Computed values

compound & symmetry & functional & result \\
\hline
ZrNiAl-type AlPdY & - & r2SCAN & ε$_2$^inter(3 eV) 12; ε$_2$^inter(5 eV) 6.8 \\
BiAlAsO6 & P-31c & r2SCAN & ε$_2$^inter(0.5 eV) 0.03; ε$_2$^inter(0.75 eV) 0.00; ε$_2$^inter(1 eV) 0.09; ε$_2$^inter(1.25 eV) 0.92; ε$_2$^inter(1.5 eV) 1.6; ε$_2$^inter(2 eV) 1.4 \\
SnTaNi$_2$ & P6$_3$/mmc, No. 194 & r2SCAN & ε$_2$^inter(3 eV) 21; ε$_2$^inter(5 eV) 11 \\
Pt$_4$La$_2$P$_3$ & I$\bar{4}$m2, No. 119 & r2SCAN & ε$_2$^inter(3 eV) 13; ε$_2$^inter(5 eV) 10 \\
AlZnPd$_2$ & P4/mmm, No. 123 & r2SCAN & ε$_2$^inter(3 eV) 5.1; ε$_2$^inter(5 eV) 6.1 \\
RuMg$_2$Er$_2$ & I4/mmm, No. 139 & r2SCAN & ε$_2$^inter(3 eV) 9.9; ε$_2$^inter(5 eV) 6.6 \\
ZrAl2Ge & I4/mmm & r2SCAN & ε$_2$^inter(0.5 eV) 8.5; ε$_2$^inter(0.75 eV) 7.6; ε$_2$^inter(1 eV) 43; ε$_2$^inter(1.25 eV) 33; ε$_2$^inter(1.5 eV) 28; ε$_2$^inter(2 eV) 33 \\
GaPt$_2$Sc$_2$ & Immm, No. 71 & r2SCAN & ε$_2$^inter(0.5 eV) 62; ε$_2$^inter(0.75 eV) 30; ε$_2$^inter(1 eV) 21; ε$_2$^inter(1.25 eV) 15; ε$_2$^inter(1.5 eV) 13; ε$_2$^inter(2 eV) 12 \\
TiNbZn2 & P4/mmm & r2SCAN & ε$_2$^inter(3 eV) 18; ε$_2$^inter(5 eV) 5.0 \\
Zn$_4$PdCa$_2$Si$_3$ & P$\bar{4}$m2, No. 115 & r2SCAN & ε$_2$^inter(3 eV) 19; ε$_2$^inter(5 eV) 8.5 \\
Al$_{16}$Pd$_9$La$_2$ & Immm, No. 71 & r2SCAN & ε$_2$^inter(0.5 eV) 74; ε$_2$^inter(0.75 eV) 49; ε$_2$^inter(1 eV) 34; ε$_2$^inter(1.25 eV) 26; ε$_2$^inter(1.5 eV) 21; ε$_2$^inter(2 eV) 16 \\
PtNiMnTa & Pmmm, No. 47 & r2SCAN & ε$_2$^inter(0.5 eV) 30; ε$_2$^inter(0.75 eV) 25; ε$_2$^inter(1 eV) 29; ε$_2$^inter(1.25 eV) 36; ε$_2$^inter(1.5 eV) 38; ε$_2$^inter(2 eV) 29 \\